Ge with 40% Si, doped with 10^19.6 cm⁻³ Ga, grown at 750 °C / VASP (PBEsol) / log10 of the holes per cm³ 19.60 / acceptor level 0.0192 eV / supersaturation -0.428 eV
Nb2AlGeSb2 in Amm2, #38 / r2SCAN / volume 21.2 Å³ per atom
V3Zn2Ga2Al5 in P4/mmm, #123 / r2SCAN / volume 14.2 Å³ per atom
half-Heusler LuNiSb in F-43m, #216 / r²SCAN+rVV10 / computed band gap 0.31 eV